Relaxed structures from a DFT study of Ta at the coincidence interface of Rh(111) with β-Si3N4(0001)

They can include metastable forms and reference structures, such as a clean host or a free molecule. Learned potentials proposed many of the starting structures, and made any amorphous part.

A periodic cell (N96Rh124Si72Ta), relaxed in r2SCAN with the first 67 atoms held:
293
Lattice="13.4368 0 0 -6.7184 11.6366 0 0 0 22.7301" pbc="T T T"
Rh 10.272 2.327 1.402
Rh 6.217 4.758 1.366
Rh -0.51 6.887 1.366
Rh 3.595 9.337 1.402
Rh -5.709 11.634 1.366
Rh -0.433 11.614 1.402
Rh -0.466 2.345 1.535
Rh 4.921 2.306 1.535
Rh 8.904 4.659 1.485
Rh 2.261 6.991 1.535
Rh -1.768 9.264 1.485
Rh 6.298 9.356 1.485
Rh 11.728 0.051 1.618
Rh 7.529 2.377 1.618
Rh 0.896 9.215 1.618
Rh 3.647 0.031 1.661
Rh 8.957 0.002 1.681
Rh 2.267 2.318 1.717
Rh -1.8 4.586 1.661
Rh 0.871 4.637 1.717
Rh 3.578 4.687 1.717
Rh -3.114 6.835 1.651
Rh 4.869 7.025 1.661
Rh 7.474 7.039 1.651
Rh -4.362 9.404 1.651
N 11.208 1.064 20.898
N 2.041 1.397 20.892
N 6.912 1.42 20.898
N 4.489 4.951 20.892
N 0.186 5.294 20.892
N 8.804 5.269 20.897
N -2.246 8.872 20.897
N 6.876 9.138 20.897
N 2.033 9.158 20.898
Si 5.164 1.6 20.961
Si -1.199 2.488 20.961
Si 9.484 3.67 20.998
Si -1.53 5.523 21.014
Si 5.545 6.323 21.014
Si 2.751 7.554 20.961
Si 5.152 9.348 20.998
Si -1.201 10.26 20.998
Si -4.018 11.432 21.014
N -2.229 3.908 21.07
N 4.496 7.736 21.07
N -2.269 11.634 21.07
N 2.239 3.881 22.198
N 8.957 0.002 22.286
Si 10.708 0.246 22.33
Si 7.87 1.396 22.33
Si 1.521 2.25 22.301
N -0.155 2.424 22.279
N 4.697 2.535 22.279
Si 4.01 4.075 22.301
Si 1.185 5.318 22.301
N 2.175 6.682 22.279
N -4.48 7.76 22.282
Si 1.574 10 22.33
N 9.006 2.753 22.417
Si 8.342 6.039 22.371
N 6.59 6.101 22.415
N -1.86 6.539 22.415
Si -2.683 8.087 22.371
Si 7.775 9.152 22.371
N 4.597 10.22 22.417
N -0.169 10.305 22.417
N -4.733 10.638 22.415
Rh 6.286 1.533 3.694
Rh 11.618 1.554 3.69
Rh -3.097 8.522 3.749
Rh 2.249 8.56 3.694
Rh 0.878 1.539 3.762
Rh 3.629 1.552 3.827
Rh 8.96 1.568 3.793
Rh -0.47 3.841 3.827
Rh 4.95 3.881 3.765
Rh 7.604 3.889 3.809
Rh 10.297 3.859 3.804
Rh -1.778 6.185 3.774
Rh 0.882 6.229 3.762
Rh 3.56 6.247 3.826
Rh 6.254 6.204 3.793
Rh 8.93 6.188 3.751
Rh -0.452 8.525 3.814
Rh 4.91 8.551 3.796
Rh 7.613 8.575 3.75
Rh -4.493 10.895 3.767
Rh -1.771 10.869 3.804
Rh 0.894 10.862 3.781
Rh 3.594 10.86 3.802
Rh 6.28 10.868 3.808
Rh 2.24 3.878 3.876
Rh -4.477 7.762 5.883
Rh 2.225 0.788 5.952
Rh 4.954 0.782 5.992
Rh 7.622 0.79 5.954
Rh 10.303 0.764 5.958
Rh 12.975 0.779 5.976
Rh 0.872 3.103 6.008
Rh 3.593 3.081 6.016
Rh 6.277 3.086 5.987
Rh 8.965 3.111 5.989
Rh 11.64 3.08 5.99
Rh -0.43 5.44 5.953
Rh 2.252 5.449 6.01
Rh 4.923 5.41 5.954
Rh 7.605 5.43 5.966
Rh 10.297 5.434 5.963
Rh -1.789 7.768 5.988
Rh 0.902 7.77 5.983
Rh 3.562 7.777 5.987
Rh 6.275 7.767 5.962
Rh -5.816 10.097 5.968
Rh -3.13 10.08 5.959
Rh -0.466 10.083 5.998
Rh 2.219 10.085 5.962
Rh 4.93 10.079 5.983
Rh 0.879 0.011 8.131
Rh 3.557 0.025 8.098
Rh 8.954 0.002 8.135
Rh 6.271 4.63 8.141
Rh -1.752 4.668 8.099
Rh 4.918 6.943 8.095
Rh -3.183 6.992 8.127
Rh -0.424 6.993 8.135
Rh 7.649 7.009 8.129
Rh -4.484 9.27 8.124
Rh 6.263 0.026 8.166
Rh 2.214 2.349 8.17
Rh 10.339 2.308 8.156
Rh 7.66 2.39 8.205
Rh 0.914 4.643 8.164
Rh 3.593 4.647 8.162
Rh 8.979 4.651 8.184
Rh 0.845 9.317 8.188
Rh 3.574 9.289 8.155
Rh 6.24 9.272 8.18
Rh 4.946 11.594 8.183
Rh -0.434 2.32 8.27
Rh 4.921 2.343 8.275
Rh 2.228 6.969 8.271
Ta -1.823 9.306 8.291
Rh 6.333 6.205 10.182
Rh -1.824 6.271 10.192
Rh -4.515 10.809 10.187
Rh 9.007 1.563 10.325
Rh 10.474 3.849 10.295
Rh 2.241 3.888 10.304
Rh 4.814 8.409 10.301
Rh 3.568 10.82 10.32
Rh 0.875 10.909 10.334
Rh -1.824 11.081 10.315
Rh 11.64 1.412 10.362
Rh 6.408 1.641 10.373
Rh 8.983 6.214 10.449
Rh 2.128 8.611 10.36
Rh 6.266 10.789 10.43
Rh 0.93 1.47 10.515
Rh 3.542 1.71 10.523
Rh -0.295 3.833 10.515
Rh 7.687 3.933 10.491
Rh 4.978 3.952 10.508
Rh 3.468 6.106 10.515
Rh 0.816 6.212 10.508
Rh 7.583 8.504 10.466
Rh -3.155 8.562 10.494
Rh -0.505 8.589 10.471
N 2.078 1.363 12.281
Si 9.314 3.683 12.332
N 4.491 4.995 12.279
N 0.144 5.271 12.279
N 8.624 5.266 12.278
Si -1.579 5.555 12.317
Si 5.596 6.347 12.315
N -2.171 8.731 12.307
N 6.972 9.261 12.295
Si 5.266 9.483 12.329
Si -1.139 10.106 12.345
Si -4.023 11.364 12.324
N 11.235 1.211 12.39
N 6.765 1.368 12.398
Si 5.075 1.555 12.378
Si -1.188 2.578 12.368
N 11.079 3.947 12.384
Si 2.822 7.498 12.37
N 4.593 7.825 12.386
N 2.133 9.052 12.391
N -2.248 11.5 12.423
N 2.238 3.877 13.588
N 2.239 11.635 13.615
Si 10.698 0.243 13.676
Si 7.875 1.383 13.68
Si 1.559 2.276 13.68
Si 3.963 4.09 13.679
Si 1.191 5.266 13.679
Si 8.229 6.16 13.707
N 8.958 7.749 13.662
Si -2.74 7.925 13.72
Si 7.942 9.172 13.717
Si 1.579 10.006 13.68
N -0.173 2.507 13.772
N 4.629 2.476 13.777
N 8.878 2.825 13.758
N -2.035 6.347 13.786
N 6.513 6.343 13.782
N 2.257 6.65 13.773
N -0.169 10.155 13.765
N 4.732 10.292 13.753
N -4.487 10.575 13.791
N 4.488 -0.001 15.168
N 11.198 1.042 15.168
N 2.007 1.416 15.153
N 6.932 1.418 15.172
Si 5.191 1.613 15.19
Si -1.2 2.453 15.186
Si 9.434 3.683 15.178
N 11.19 3.868 15.156
N 4.484 4.91 15.152
N 0.222 5.308 15.152
N 8.723 5.293 15.16
Si -1.53 5.475 15.196
Si 5.506 6.343 15.194
Si 2.724 7.568 15.187
N 4.472 7.767 15.155
N -2.232 8.787 15.168
N 2.023 9.174 15.171
N 6.941 9.184 15.166
Si 5.192 9.38 15.177
Si -1.192 10.207 15.184
Si -3.981 11.45 15.199
N 8.957 0 16.592
Si 10.703 0.192 16.599
Si 7.917 1.415 16.601
Si 1.529 2.268 16.596
N -0.221 2.442 16.622
N 4.712 2.468 16.625
N 8.94 2.849 16.627
N 2.238 3.879 16.58
Si 3.987 4.071 16.596
Si 1.198 5.298 16.596
Si 8.247 6.147 16.605
N -2.006 6.341 16.635
N 6.493 6.322 16.633
N 2.224 6.727 16.623
N 8.957 7.756 16.604
Si -2.732 7.947 16.611
Si 7.917 9.175 16.61
Si 1.533 10.028 16.6
N -0.22 10.196 16.63
N 4.716 10.226 16.625
N -4.493 10.607 16.638
N 11.211 1.026 18.046
N 2 1.409 18.042
N 6.941 1.439 18.048
N 4.497 4.909 18.041
N 0.218 5.321 18.041
N 8.722 5.289 18.049
N 2.002 9.172 18.047
Si 5.187 1.609 18.065
Si -1.202 2.461 18.063
Si 9.449 3.687 18.074
N -2.241 3.881 18.087
Si -1.534 5.493 18.087
Si 5.523 6.34 18.086
Si 2.731 7.568 18.063
N 4.48 7.758 18.087
N -2.225 8.789 18.052
N 6.936 9.195 18.051
Si 5.185 9.367 18.074
Si -1.201 10.22 18.077
Si -3.992 11.442 18.088
N -2.242 11.635 18.09
N 8.957 0.001 19.509
Si 10.706 0.184 19.481
Si 7.925 1.424 19.482
Si 1.523 2.269 19.476
N -0.226 2.452 19.494
N 4.707 2.46 19.495
N 8.961 2.844 19.525
N 2.238 3.88 19.49
Si 3.992 4.067 19.477
Si 1.201 5.305 19.477
Si 8.257 6.145 19.492
N 6.508 6.318 19.533
N -2.008 6.358 19.533
N 2.234 6.728 19.495
N -4.48 7.759 19.514
Si -2.733 7.959 19.494
Si 7.909 9.171 19.494
Si 1.523 10.032 19.481
N -0.225 10.22 19.526
N 4.698 10.213 19.524
N -4.504 10.6 19.535

A periodic cell (N96Rh124Si72Ta), relaxed in r2SCAN with the first 67 atoms held:
293
Lattice="13.4368 0 0 -6.7184 11.6366 0 0 0 22.7301" pbc="T T T"
Rh 10.272 2.327 1.402
Rh 6.217 4.758 1.366
Rh -0.51 6.887 1.366
Rh 3.595 9.337 1.402
Rh -5.709 11.634 1.366
Rh -0.433 11.614 1.402
Rh -0.466 2.345 1.535
Rh 4.921 2.306 1.535
Rh 8.904 4.659 1.485
Rh 2.261 6.991 1.535
Rh -1.768 9.264 1.485
Rh 6.298 9.356 1.485
Rh 11.728 0.051 1.618
Rh 7.529 2.377 1.618
Rh 0.896 9.215 1.618
Rh 3.647 0.031 1.661
Rh 8.957 0.002 1.681
Rh 2.267 2.318 1.717
Rh -1.8 4.586 1.661
Rh 0.871 4.637 1.717
Rh 3.578 4.687 1.717
Rh -3.114 6.835 1.651
Rh 4.869 7.025 1.661
Rh 7.474 7.039 1.651
Rh -4.362 9.404 1.651
N 11.208 1.064 20.898
N 2.041 1.397 20.892
N 6.912 1.42 20.898
N 4.489 4.951 20.892
N 0.186 5.294 20.892
N 8.804 5.269 20.897
N -2.246 8.872 20.897
N 6.876 9.138 20.897
N 2.033 9.158 20.898
Si 5.164 1.6 20.961
Si -1.199 2.488 20.961
Si 9.484 3.67 20.998
Si -1.53 5.523 21.014
Si 5.545 6.323 21.014
Si 2.751 7.554 20.961
Si 5.152 9.348 20.998
Si -1.201 10.26 20.998
Si -4.018 11.432 21.014
N -2.229 3.908 21.07
N 4.496 7.736 21.07
N -2.269 11.634 21.07
N 2.239 3.881 22.198
N 8.957 0.002 22.286
Si 10.708 0.246 22.33
Si 7.87 1.396 22.33
Si 1.521 2.25 22.301
N -0.155 2.424 22.279
N 4.697 2.535 22.279
Si 4.01 4.075 22.301
Si 1.185 5.318 22.301
N 2.175 6.682 22.279
N -4.48 7.76 22.282
Si 1.574 10 22.33
N 9.006 2.753 22.417
Si 8.342 6.039 22.371
N 6.59 6.101 22.415
N -1.86 6.539 22.415
Si -2.683 8.087 22.371
Si 7.775 9.152 22.371
N 4.597 10.22 22.417
N -0.169 10.305 22.417
N -4.733 10.638 22.415
Rh 6.282 1.532 3.694
Rh 11.621 1.55 3.691
Rh 4.975 3.888 3.732
Rh -3.105 8.515 3.747
Rh 2.249 8.556 3.692
Rh 7.61 8.57 3.747
Rh 0.886 1.538 3.769
Rh 3.626 1.559 3.827
Rh 8.955 1.562 3.796
Rh -0.489 3.843 3.801
Rh 7.609 3.889 3.809
Rh 10.292 3.857 3.804
Rh -1.78 6.192 3.797
Rh 0.884 6.221 3.766
Rh 3.559 6.242 3.83
Rh 6.254 6.205 3.799
Rh 8.927 6.184 3.752
Rh -0.451 8.518 3.807
Rh 4.91 8.548 3.797
Rh -4.473 10.869 3.773
Rh -1.775 10.868 3.804
Rh 0.884 10.852 3.797
Rh 3.593 10.856 3.802
Rh 6.284 10.867 3.811
Rh 2.241 3.875 3.879
Rh 8.956 7.759 5.883
Rh 2.224 0.787 5.951
Rh 4.947 0.785 5.984
Rh 7.619 0.787 5.954
Rh 10.31 0.763 5.957
Rh 12.977 0.778 5.981
Rh 0.886 3.101 6.034
Rh 3.583 3.085 6.023
Rh 6.272 3.084 5.984
Rh 8.964 3.113 5.986
Rh 11.644 3.075 5.994
Rh -0.426 5.429 5.957
Rh 2.253 5.441 6.017
Rh 4.921 5.403 5.957
Rh 7.601 5.423 5.969
Rh 10.297 5.427 5.966
Rh -1.789 7.749 5.96
Rh 0.903 7.764 5.981
Rh 3.564 7.771 5.989
Rh 6.278 7.763 5.957
Rh -5.82 10.091 5.969
Rh -3.134 10.076 5.965
Rh -0.461 10.083 5.99
Rh 2.223 10.079 5.957
Rh 4.932 10.074 5.995
Rh 0.87 0.006 8.131
Rh 3.561 0.022 8.094
Rh 6.27 4.621 8.135
Rh -1.753 4.665 8.101
Rh -3.18 6.997 8.133
Rh -0.449 7.016 8.138
Rh 4.934 6.964 8.095
Rh 7.654 6.999 8.131
Rh -4.475 9.264 8.129
Rh 2.239 11.631 8.135
Rh 6.272 0.038 8.152
Rh 10.303 2.304 8.159
Rh 7.671 2.362 8.191
Rh 3.589 4.644 8.178
Rh 0.904 4.667 8.179
Rh 8.991 4.67 8.18
Rh 6.254 9.245 8.184
Rh -1.809 9.3 8.181
Rh 0.844 9.315 8.192
Rh 3.543 9.285 8.158
Rh 4.947 11.583 8.2
Rh -0.446 2.322 8.271
Ta 2.212 2.333 8.252
Rh 4.93 2.339 8.263
Rh 2.227 6.968 8.268
Rh 6.329 6.188 10.181
Rh -1.827 6.258 10.184
Rh -4.518 10.798 10.184
Rh 9.002 1.548 10.334
Rh 10.47 3.835 10.299
Rh 4.809 8.4 10.301
Rh 3.563 10.808 10.328
Rh 0.865 10.889 10.322
Rh -1.832 11.001 10.291
Rh 11.629 1.396 10.368
Rh 6.4 1.608 10.365
Rh 2.244 3.87 10.358
Rh 2.113 8.595 10.366
Rh 6.258 10.764 10.449
Rh 0.932 1.464 10.499
Rh 3.535 1.645 10.477
Rh -0.297 3.824 10.529
Rh 4.969 3.918 10.534
Rh 7.681 3.904 10.45
Rh 3.48 6.097 10.519
Rh 0.808 6.209 10.503
Rh 8.984 6.205 10.461
Rh 7.595 8.492 10.471
Rh -3.154 8.556 10.474
Rh -0.511 8.566 10.455
N 2.071 1.362 12.29
Si 9.305 3.697 12.329
N 4.49 5.001 12.28
N 0.141 5.271 12.278
N 8.639 5.284 12.29
Si -1.583 5.558 12.317
Si 5.603 6.348 12.315
N -2.175 8.732 12.296
N 6.973 9.278 12.288
Si 5.262 9.484 12.331
Si -1.134 10.105 12.33
Si -4.021 11.375 12.317
N 11.247 1.208 12.397
N 6.795 1.357 12.394
Si 5.115 1.574 12.372
Si -1.196 2.585 12.376
N 11.073 3.95 12.388
Si 2.831 7.502 12.371
N 4.6 7.825 12.388
N 2.155 9.064 12.391
N -2.236 11.523 12.37
N 8.967 -0.001 13.623
N 2.24 3.879 13.583
Si 10.706 0.243 13.682
Si 7.89 1.385 13.685
Si 1.557 2.277 13.679
Si 3.965 4.094 13.678
Si 1.192 5.268 13.677
Si 8.235 6.171 13.714
N -4.479 7.76 13.668
Si -2.74 7.93 13.716
Si 7.946 9.183 13.713
Si 1.582 10.01 13.678
N -0.174 2.515 13.775
N 4.643 2.482 13.768
N 8.88 2.833 13.757
N 6.516 6.346 13.784
N -2.034 6.353 13.785
N 2.257 6.655 13.771
N -0.169 10.156 13.755
N 4.735 10.292 13.757
N -4.472 10.578 13.785
N 4.493 0.003 15.154
N 11.202 1.045 15.173
N 2.01 1.419 15.153
N 6.938 1.42 15.171
Si 5.197 1.615 15.186
Si -1.198 2.457 15.19
Si 9.436 3.689 15.179
N 11.192 3.873 15.158
N 4.486 4.912 15.151
N 0.224 5.311 15.151
N 8.726 5.299 15.164
Si -1.528 5.48 15.195
Si 5.508 6.346 15.195
Si 2.725 7.571 15.187
N 4.474 7.769 15.156
N -2.229 8.79 15.166
N 2.023 9.176 15.17
N 6.945 9.193 15.163
Si 5.195 9.382 15.179
Si -1.188 10.209 15.178
Si -3.976 11.455 15.195
N 8.96 0.002 16.594
Si 10.706 0.194 16.601
Si 7.92 1.418 16.602
Si 1.531 2.27 16.596
N -0.219 2.446 16.625
N 4.715 2.469 16.621
N 8.942 2.853 16.627
N 2.24 3.881 16.579
Si 3.989 4.072 16.595
Si 1.2 5.3 16.595
Si 8.249 6.151 16.608
N -2.004 6.344 16.635
N 6.495 6.325 16.634
N 2.226 6.729 16.622
N -4.478 7.76 16.606
Si -2.729 7.95 16.609
Si 7.921 9.18 16.608
Si 1.534 10.03 16.6
N -0.219 10.199 16.627
N 4.717 10.227 16.626
N -4.488 10.611 16.634
N 11.213 1.028 18.047
N 2.002 1.41 18.042
N 6.942 1.441 18.047
N 4.498 4.91 18.041
N 0.219 5.322 18.041
N 2.002 9.173 18.047
N 6.938 9.198 18.05
N 4.478 0.001 18.087
Si 5.189 1.61 18.062
Si -1.201 2.462 18.064
Si 9.451 3.689 18.075
N -2.24 3.883 18.088
N 8.723 5.291 18.05
Si -1.533 5.495 18.087
Si 5.523 6.341 18.086
Si 2.732 7.57 18.063
N 4.481 7.759 18.087
N -2.223 8.791 18.051
Si 5.186 9.368 18.075
Si -1.199 10.222 18.074
Si -3.99 11.444 18.087
N 8.958 0.002 19.509
Si 10.707 0.184 19.481
Si 7.925 1.425 19.482
Si 1.524 2.269 19.477
N -0.225 2.453 19.495
N 4.708 2.46 19.494
N 8.962 2.845 19.524
N 2.239 3.881 19.49
Si 3.992 4.067 19.476
Si 1.201 5.306 19.477
Si 8.258 6.146 19.493
N 6.508 6.319 19.533
N -2.007 6.359 19.533
N 2.235 6.729 19.494
N -4.479 7.759 19.515
Si -2.732 7.96 19.493
Si 7.91 9.172 19.493
Si 1.523 10.033 19.481
N -0.225 10.221 19.524
N 4.699 10.213 19.524
N -4.502 10.6 19.533

A periodic cell (N96Rh124Si72Ta), relaxed in r2SCAN with the first 67 atoms held:
293
Lattice="13.4368 0 0 -6.7184 11.6366 0 0 0 22.7301" pbc="T T T"
Rh 10.272 2.327 1.402
Rh 6.217 4.758 1.366
Rh -0.51 6.887 1.366
Rh 3.595 9.337 1.402
Rh -5.709 11.634 1.366
Rh -0.433 11.614 1.402
Rh -0.466 2.345 1.535
Rh 4.921 2.306 1.535
Rh 8.904 4.659 1.485
Rh 2.261 6.991 1.535
Rh -1.768 9.264 1.485
Rh 6.298 9.356 1.485
Rh 11.728 0.051 1.618
Rh 7.529 2.377 1.618
Rh 0.896 9.215 1.618
Rh 3.647 0.031 1.661
Rh 8.957 0.002 1.681
Rh 2.267 2.318 1.717
Rh -1.8 4.586 1.661
Rh 0.871 4.637 1.717
Rh 3.578 4.687 1.717
Rh -3.114 6.835 1.651
Rh 4.869 7.025 1.661
Rh 7.474 7.039 1.651
Rh -4.362 9.404 1.651
N 11.208 1.064 20.898
N 2.041 1.397 20.892
N 6.912 1.42 20.898
N 4.489 4.951 20.892
N 0.186 5.294 20.892
N 8.804 5.269 20.897
N -2.246 8.872 20.897
N 6.876 9.138 20.897
N 2.033 9.158 20.898
Si 5.164 1.6 20.961
Si -1.199 2.488 20.961
Si 9.484 3.67 20.998
Si -1.53 5.523 21.014
Si 5.545 6.323 21.014
Si 2.751 7.554 20.961
Si 5.152 9.348 20.998
Si -1.201 10.26 20.998
Si -4.018 11.432 21.014
N -2.229 3.908 21.07
N 4.496 7.736 21.07
N -2.269 11.634 21.07
N 2.239 3.881 22.198
N 8.957 0.002 22.286
Si 10.708 0.246 22.33
Si 7.87 1.396 22.33
Si 1.521 2.25 22.301
N -0.155 2.424 22.279
N 4.697 2.535 22.279
Si 4.01 4.075 22.301
Si 1.185 5.318 22.301
N 2.175 6.682 22.279
N -4.48 7.76 22.282
Si 1.574 10 22.33
N 9.006 2.753 22.417
Si 8.342 6.039 22.371
N 6.59 6.101 22.415
N -1.86 6.539 22.415
Si -2.683 8.087 22.371
Si 7.775 9.152 22.371
N 4.597 10.22 22.417
N -0.169 10.305 22.417
N -4.733 10.638 22.415
Rh 6.284 1.529 3.695
Rh 11.619 1.551 3.69
Rh 8.926 6.184 3.75
Rh -3.101 8.519 3.749
Rh 2.246 8.559 3.693
Rh 7.608 8.57 3.749
Rh 0.877 1.53 3.758
Rh 3.614 1.56 3.806
Rh 8.967 1.573 3.775
Rh -0.47 3.838 3.83
Rh 4.947 3.877 3.768
Rh 7.601 3.884 3.809
Rh 10.296 3.858 3.801
Rh -1.782 6.187 3.788
Rh 0.883 6.221 3.764
Rh 3.558 6.246 3.826
Rh 6.251 6.203 3.794
Rh -0.452 8.5 3.782
Rh 4.906 8.551 3.797
Rh -4.472 10.877 3.795
Rh -1.772 10.864 3.804
Rh 0.88 10.854 3.802
Rh 3.589 10.859 3.804
Rh 6.282 10.863 3.809
Rh 2.235 3.875 3.872
Rh 2.22 0.789 5.949
Rh 8.955 7.76 5.881
Rh 4.944 0.78 5.986
Rh 7.612 0.785 5.968
Rh 10.302 0.767 5.957
Rh 12.967 0.782 5.972
Rh 0.873 3.102 6.015
Rh 3.589 3.083 6.015
Rh 6.273 3.082 5.984
Rh 8.962 3.111 5.99
Rh 11.636 3.074 5.992
Rh -0.432 5.442 5.955
Rh 2.246 5.447 6.003
Rh 4.921 5.407 5.955
Rh 7.602 5.423 5.967
Rh 10.295 5.431 5.96
Rh -1.786 7.751 5.963
Rh 0.898 7.771 5.98
Rh 3.559 7.777 5.989
Rh 6.272 7.764 5.96
Rh -5.822 10.095 5.972
Rh -3.131 10.079 5.966
Rh -0.463 10.092 6.001
Rh 2.217 10.084 5.959
Rh 4.924 10.077 5.996
Rh 0.845 0.01 8.134
Rh 3.539 0.024 8.09
Rh 6.269 4.631 8.137
Rh -1.752 4.665 8.098
Rh 4.92 6.948 8.096
Rh -3.192 6.983 8.132
Rh -0.433 7.002 8.135
Rh 7.643 7.009 8.127
Rh -4.478 9.264 8.135
Rh 2.24 11.633 8.14
Ta 6.293 0.037 8.245
Rh 2.229 2.319 8.168
Rh 10.33 2.303 8.16
Rh 7.648 2.37 8.199
Rh 0.895 4.665 8.16
Rh 3.571 4.668 8.159
Rh 9.005 4.692 8.181
Rh -1.829 9.342 8.19
Rh 0.838 9.313 8.194
Rh 3.54 9.29 8.161
Rh 6.263 9.268 8.184
Rh 4.972 11.583 8.202
Rh -0.431 2.325 8.273
Rh 4.912 2.342 8.27
Rh 2.238 6.949 8.274
Rh 6.335 6.206 10.181
Rh -1.827 6.266 10.183
Rh -4.539 10.805 10.185
Rh 8.998 1.562 10.34
Rh 10.471 3.843 10.293
Rh 2.24 3.879 10.294
Rh 4.806 8.405 10.299
Rh 3.567 10.815 10.326
Rh -1.902 10.984 10.298
Rh 11.633 1.406 10.364
Rh 6.39 1.662 10.383
Rh 2.116 8.601 10.366
Rh 0.849 10.906 10.382
Rh 0.935 1.472 10.512
Rh 3.553 1.709 10.52
Rh -0.298 3.83 10.513
Rh 7.687 3.929 10.451
Rh 4.978 3.962 10.497
Rh 3.46 6.104 10.525
Rh 0.804 6.213 10.505
Rh 8.987 6.216 10.464
Rh 7.594 8.501 10.471
Rh -3.164 8.556 10.477
Rh -0.522 8.577 10.455
Rh 6.257 10.78 10.465
N 2.086 1.363 12.28
Si 9.309 3.688 12.327
N 4.494 4.997 12.278
N 0.144 5.27 12.277
N 8.64 5.277 12.288
Si -1.58 5.553 12.314
Si 5.603 6.345 12.316
N -2.158 8.718 12.29
N 6.974 9.27 12.291
Si 5.264 9.482 12.332
Si -1.122 10.1 12.339
Si -4.022 11.363 12.318
N 11.237 1.209 12.392
N 6.773 1.317 12.399
Si 5.083 1.537 12.383
Si -1.187 2.577 12.368
N 11.079 3.944 12.382
Si 2.831 7.501 12.375
N 4.6 7.825 12.386
N 2.155 9.062 12.392
N -2.242 11.49 12.402
N 2.242 3.876 13.586
N 2.247 11.632 13.623
Si 10.704 0.241 13.679
Si 7.88 1.377 13.682
Si 1.563 2.276 13.678
Si 3.969 4.087 13.676
Si 1.194 5.265 13.677
Si 8.237 6.166 13.712
N -4.474 7.756 13.665
Si -2.735 7.924 13.713
Si 7.946 9.176 13.716
Si 1.586 10.004 13.684
N -0.17 2.506 13.771
N 4.641 2.472 13.773
N 8.873 2.827 13.754
N -2.034 6.346 13.783
N 6.518 6.344 13.783
N 2.257 6.653 13.773
N -0.164 10.144 13.766
N 4.736 10.29 13.757
N -4.481 10.576 13.788
N 4.488 4.907 15.15
N 11.202 1.042 15.17
N 2.012 1.416 15.152
N 6.937 1.415 15.174
Si 5.197 1.611 15.19
Si -1.197 2.453 15.186
Si 9.434 3.683 15.176
N 11.192 3.867 15.154
N 0.224 5.306 15.15
N 8.726 5.295 15.163
Si -1.528 5.474 15.194
Si 5.51 6.341 15.194
Si 2.727 7.566 15.189
N 4.475 7.765 15.156
N -2.229 8.785 15.164
N 2.028 9.172 15.175
N 6.944 9.186 15.165
Si 5.195 9.379 15.179
Si -1.188 10.204 15.183
Si -3.976 11.451 15.197
N -2.225 11.634 15.162
N 8.96 -0.001 16.595
Si 10.706 0.192 16.6
Si 7.92 1.415 16.602
Si 1.532 2.268 16.595
N -0.219 2.443 16.622
N 4.715 2.467 16.624
N 8.942 2.85 16.626
N 2.241 3.878 16.579
Si 3.99 4.07 16.595
Si 1.2 5.296 16.595
Si 8.249 6.147 16.607
N -2.004 6.34 16.633
N 6.495 6.322 16.634
N 2.226 6.725 16.624
N -4.478 7.756 16.605
Si -2.73 7.946 16.608
Si 7.92 9.176 16.609
Si 1.535 10.027 16.602
N -0.218 10.195 16.63
N 4.718 10.225 16.626
N -4.489 10.608 16.636
N 11.213 1.026 18.046
N 2.002 1.409 18.041
N 6.943 1.439 18.048
N 4.498 4.908 18.04
N 0.219 5.32 18.041
N 2.003 9.171 18.049
Si 5.189 1.608 18.064
Si -1.201 2.461 18.062
Si 9.451 3.687 18.074
N -2.239 3.881 18.087
N 8.723 5.289 18.05
Si -1.533 5.493 18.086
Si 5.524 6.339 18.086
Si 2.732 7.568 18.064
N 4.482 7.757 18.087
N -2.223 8.788 18.05
N 6.938 9.195 18.051
Si 5.187 9.366 18.075
Si -1.199 10.219 18.076
Si -3.99 11.442 18.087
N -2.24 11.635 18.089
N 8.958 0.001 19.51
Si 10.707 0.184 19.481
Si 7.926 1.424 19.482
Si 1.524 2.269 19.476
N -0.225 2.452 19.495
N 4.708 2.46 19.495
N 8.962 2.844 19.524
N 2.239 3.88 19.49
Si 3.992 4.066 19.476
Si 1.201 5.305 19.477
Si 8.258 6.145 19.492
N 6.508 6.318 19.533
N -2.007 6.358 19.532
N 2.235 6.728 19.495
N -4.479 7.759 19.514
Si -2.732 7.959 19.493
Si 7.91 9.171 19.494
Si 1.524 10.032 19.482
N -0.224 10.219 19.526
N 4.699 10.213 19.524
N -4.502 10.6 19.534
